Task: estimate the HSE06-D3(BJ)//r2SCAN+rVV10 result for the reaction SiCl3* → SiCl2* + Cl* (decomposition of an adsorbed fragment; the group's Cl moves to a surface Ge atom that is two bonds from its site, and its Si atom bonds to a surface Ge atom that is two bonds from its site) at the two atoms of one dimer (Ge-SiCl3 and Ge-Cl) on clean Ge(001)-(2×1) apart from the reaction site (2.56 nm² cell) (remark: not checked against measurements; a state with two lone dangling bonds may have a lower, spin-polarized form).
Answer: reaction energy 0.49 eV

Q: What does rev-vdW-DF2 give for the surface step MoO(OH)Cl2* → MoOCl2* + OH* on molybdenum/silicon-terminated tetragonal MoSi2(110) (remark: this method puts whole depositions too far uphill)?
A: The reaction energy (each species adsorbed separately) is 0.05 eV.

Q: What does RPBE//rev-vdW-DF2 give for the reaction Al(CH3CH(CH2)CH3)2(dmap)* → Al(CH3CH(CH2)CH3)(dmap)* + CH3CH(CH2)CH3* on Al-terminated Ni2Al3(10-11) (dmap: 1-dimethylamino-2-propoxide) (remark: this method puts whole depositions too far uphill)?
A: The reaction energy (each species adsorbed separately) is -0.96 eV.

Task: estimate the rev-vdW-DF2 result for the reaction CH3OH* → CH3* + OH* on Ru(0001) precovered with 2.9 tmm per nm² (1.02 nm² cell, tmm: trimethylenemethane) (remark: not checked against measurements).
Answer: reaction energy (each species adsorbed separately) -0.55 eV

Q: What does RPBE//rev-vdW-DF2 give for the dissociation of adsorbed RuCl2(CO)2 into adsorbed RuCl(CO)2 and Cl on the Al/Ru-terminated RuAl(110) surface (remark: this method puts whole depositions too far uphill)?
A: The reaction energy (each species adsorbed separately) is -0.24 eV.

Q: What does optB88-vdW//rev-vdW-DF2 give for the surface step CH3C(O)2CHC(CH2)O* + O* → CH3C(O)2CHC(CH)O* + OH* on the (100) face of iridium (remark: not checked against measurements)?
A: The reaction energy (each species adsorbed separately) is 0.03 eV.

Task: estimate the RPBE//rev-vdW-DF2 result for the reaction HI* + O* → OH* + I* on Si-terminated ZrSi2(021) (axes c < a < b) (remark: not checked against measurements).
Answer: reaction energy (each species adsorbed separately) -1.37 eV

Q: What does optB88-vdW//rev-vdW-DF2 give for the reaction Cu(CH3CH(CH2)CH3)* + H* → Cu* + CH3CH(CH3)CH3* on Al/Cu-terminated θ-CuAl2(101) (remark: this method puts whole depositions too far uphill; a bond is so stretched that an adsorbate may be little more than its pieces)?
A: The reaction energy (each species adsorbed separately) is -0.53 eV.

Q: What does rev-vdW-DF2 on r2SCAN+rVV10 geometries give for the reaction Si-Si + HCl → Si-Cl + H-Si of one molecule with one Si-Si bond in amorphous Si52N56H16 (a model of Si-rich SiN:H at 13 at.% H concentration) (at one 2.28 Å bond picked as typical, with the attacked Si bonded to 2 N and 2 Si, and the leaving Si to 2 N and 2 Si at angles of 86°, 102° and 119° to the bond) (remark: the same calculation in r2SCAN+rVV10 missed its lab check on reaction energies; the glass is a bond-switching model; other bonds change too; the attacked bond doesn't fully break)?
A: The reaction energy (from the free gas and the empty glass, negative if favourable) is 0.76 eV.

Q: What does r2SCAN+rVV10//rev-vdW-DF2 give for the reaction Al(CH3)3* → Al(CH3)2* + CH3* on Al/Rh-terminated RhAl(110) precovered with 3.0 PF3 per nm² (1.01 nm² cell) (remark: this method puts whole depositions too far uphill; a bond is so stretched that an adsorbate may be little more than its pieces; an adsorbed state may be short-lived)?
A: The reaction energy (each species adsorbed separately) is -0.41 eV.

Task: estimate the rev-vdW-DF2 result for the reaction CH2CH* → CH2C* + H* on Al-terminated D023-ZrAl3(110) (remark: not checked against measurements).
Answer: reaction energy (each species adsorbed separately) 0.07 eV

Task: estimate the rev-vdW-DF2 result for the SiH4* + I* → SiH3* + HI* step on the (0001) surface of Ti5Si3 with mixed Si/Ti termination (remark: not checked against measurements; the program warned about an electronic state).
Answer: reaction energy (each species adsorbed separately) 2.40 eV

Task: estimate the rev-vdW-DF2//r2SCAN+rVV10 result for the etch step *AlCl + HCl(g) → *AlCl-Cl + H (on 1 N), where Cl is shared with Al (HCl splitting its H-Cl bond; once the site has reacted with 1 HCl) on bare AlN(10-10) (0.93 nm² cell) (remark: not checked against measurements; other bonds change too; the product isn't quite the equation's).
Answer: reaction energy (from the separated reactants to the product) -2.77 eV

Q: What does optB88-vdW//rev-vdW-DF2 give for the reaction N2O* → N2* + O* on Mo(110) precovered with 2.3 (Cp) per nm² (1.75 nm² cell) (remark: not checked against measurements; an adsorbed state may be short-lived; it may split as it lands)?
A: The reaction energy (each species adsorbed separately) is -2.91 eV.

Q: What does rev-vdW-DF2 give for SiH3Cl(ads) → SiH3(ads) + Cl(ads) over Cp-precovered (1.9 per nm²) Ni/Si-terminated NiSi(111) (1.54 nm² cell) (remark: not checked against measurements; an adsorbed state may be short-lived)?
A: The reaction energy (each species adsorbed separately) is -1.32 eV.

Task: estimate the HSE06-D3(BJ)//r2SCAN+rVV10 result for the reaction SiH2Cl* → SiHCl* + H* (decomposition of an adsorbed fragment; the group's H moves to a surface Si atom that is three or more bonds from its site, and its Si atom bonds to a surface Si atom that is two bonds from its site) at the two atoms of one dimer (Si-SiH2Cl and Si-Cl) on clean Si(001)-(2×1) apart from the reaction site (2.36 nm² cell) (remark: not checked against measurements; a bare dimer is flat rather than buckled in some state; the reference surface relaxed to a lower form).
Answer: reaction energy -0.48 eV

Q: What does r2SCAN+rVV10//rev-vdW-DF2 give for the reaction BHOC(CH3)(CHC(CH3)(O))* → acac* + BH* on Rh(100) (acac: acetylacetonate) (remark: not checked against measurements; a bond is so stretched that an adsorbate may be little more than its pieces)?
A: The reaction energy (each species adsorbed separately) is -0.38 eV.

Q: What does optB88-vdW//rev-vdW-DF2 give for the reaction Ti(NH3)CpCl2* → Ti(NH3)CpCl* + Cl* on N/Ti-terminated TiN(100) (remark: this method puts whole depositions too far uphill)?
A: The reaction energy (each species adsorbed separately) is -0.09 eV.

Task: estimate the r2SCAN on r2SCAN+rVV10 geometries result for the reaction W-O + HF → W-F + H-O of one molecule with one W-O bond in vitreous WO3 (at one 1.76 Å bond picked for a low product, with the attacked W bonded to 5 O, and the leaving O to 2 W at an angle of 126° to the bond) (remark: the same calculation in r2SCAN+rVV10 missed its lab check on reaction energies; a learned potential made the glass; its cells are open ones, with large voids; the search is unsure in glasses with a metal; the molecule falls apart with no barrier).
Answer: reaction energy (from the free gas and the empty glass, negative if favourable) -1.32 eV

Q: What does optB88-vdW//rev-vdW-DF2 give for the dissociation of SiH4* into SiH3* and H* on the Si-terminated HfSi(210) surface (lattice parameters b < c < a) (remark: not checked against measurements)?
A: The reaction energy (each species adsorbed separately) is 0.04 eV.

Task: estimate the r2SCAN on r2SCAN+rVV10 geometries result for the reaction Si-O + H2 → Si-H + H-O of one molecule with one Si-O bond in normal-density amorphous SiO2 generated by bond switching (at one 1.62 Å bond picked for a low transition state, with the attacked Si bonded to 4 O, and the leaving O to 2 Si at an angle of 122° to the bond) (remark: the same calculation in r2SCAN+rVV10 missed its lab check on reaction energies; the glass is a bond-switching model; the attacked bond doesn't fully break).
Answer: reaction energy (from the free gas and the empty glass, negative if favourable) 1.12 eV

Q: What does rev-vdW-DF2 give for the reaction Hf(cyclo[CCHCHCHCH])(N(CH3)2)3* → Hf(N(CH3)2)3* + cyclo[CCHCHCHCH]* on Hf/N-terminated HfN(100) (remark: this method puts whole depositions too far uphill; an adsorbate's ring lies on the surface, and has nearly left its metal)?
A: The reaction energy (each species adsorbed separately) is 0.71 eV.

Q: What does RPBE//rev-vdW-DF2 give for HF* dissociation to F* + H* on F-precovered (17.2 nm⁻²) Al-terminated Al3Ta(110) (1.4 nm² cell) (remark: not checked against measurements; the surface itself rearranges; the layer rearranges into a lower form than its reference; the layer has a lower arrangement that the search missed; may include a further rebuilding of the surface; the layer is metastable)?
A: The reaction energy (each species adsorbed separately) is -0.70 eV.

Task: estimate the optB88-vdW//rev-vdW-DF2 result for the reaction Ni(CH2CHCH)(Cp)* → Ni(Cp)* + CH2CHCH* on Al-terminated NiAl(100) (remark: this method puts whole depositions too far uphill).
Answer: reaction energy (each species adsorbed separately) -0.91 eV

Task: estimate the HSE06-D3(BJ)//r2SCAN+rVV10 result for the reaction O-H* + (O)2Ta(NtBu)(NEt2)* → (O)3Ta(NtBu)* + HNEt2 (later ligand exchange; following O-H* + Ta(NtBu)(NEt2)3 → O-Ta(NtBu)(NEt2)2* + HNEt2 and then O-H* + O-Ta(NtBu)(NEt2)2* → (O)2Ta(NtBu)(NEt2)* + HNEt2; the grafted Ta is bonded to two O and one OH of the surface) on α-Al2O3(0001) hydroxylated to 15.3 bridging OH/nm² (1.37 nm² cell) (remark: not checked against measurements).
Answer: reaction energy (to the separated products) 0.55 eV, reaction energy (to the adsorbed products, before desorption) -0.45 eV and desorption energy of the gaseous product 0.99 eV

Task: estimate the r2SCAN+rVV10 result for the reaction Ga-O + NH3 → Ga-NH2 + H-O of one molecule with one Ga-O bond in vitreous InGaZnO4 (at one 1.84 Å bond picked as typical, with the attacked Ga bonded to 4 O, and the leaving O to 2 Ga and 1 Zn at angles of 118° and 122° to the bond) (remark: this method missed its lab check on reaction energies; a learned potential made the glass; other bonds change too; the search is unsure in glasses with a metal; the attacked bond doesn't fully break).
Answer: reaction energy (from the free gas and the empty glass, negative if favourable) 2.00 eV

Task: estimate the r2SCAN+rVV10//rev-vdW-DF2 result for the reaction Ta((CH3)3CN)(N(CH3)2)3* → Ta(CH3C(CH2)(CH3)N)(N(CH3)2)3* + H* on N-terminated ε-TaN(10-11) (remark: this method puts whole depositions too far uphill).
Answer: reaction energy (each species adsorbed separately) -0.82 eV

Q: What does optB88-vdW//rev-vdW-DF2 give for the reaction Al(CH3CH(CH2)CH3)3Cl* + Cu* → Al(CH3CH(CH2)CH3)2Cl* + Cu(CH3CH(CH2)CH3)* on Al/Cu-terminated η2-CuAl(001) (axes b < c < a) (remark: this method puts whole depositions too far uphill)?
A: The reaction energy (each species adsorbed separately) is -0.76 eV.

Q: What does optB88-vdW//rev-vdW-DF2 give for the surface step CH2CCH2* + O* → CH2CCH* + OH* on the (111) face of platinum (remark: not checked against measurements)?
A: The reaction energy (each species adsorbed separately) is 0.09 eV.

Q: What does RPBE//r2SCAN+rVV10 give for the etch step *Ga + *AsH2 + HCl(g) → *Ga-Cl + AsH3(g) (HCl turning AsH2 into AsH3, with its Cl going to Ga; once the site has reacted with 2 HCl) on In0.5Ga0.5As(110) (clean surface) (1.46 nm² cell) (remark: not checked against measurements; other bonds change too; the alloy is an ordered stand-in)?
A: The reaction energy (from the separated reactants to the separated products, at the best site found) is -1.14 eV.

Task: estimate the optB88-vdW//rev-vdW-DF2 result for the decomposition of surface-bound cyclopentadienyl into an adsorbed CCHCHCHCH ring and one hydrogen adatom on the silicon-terminated (110) face of Mo5Si3 (remark: not checked against measurements).
Answer: reaction energy (each species adsorbed separately) -0.31 eV

Task: estimate the RPBE//rev-vdW-DF2 result for the surface reaction SiCl4* → SiCl3* + Cl* on nickel-terminated δ-Ni2Si(100) (axes b < a < c) precovered with 15.3 silicon atoms/nm² (1.05 nm² cell) (remark: not checked against measurements).
Answer: reaction energy (each species adsorbed separately) -0.53 eV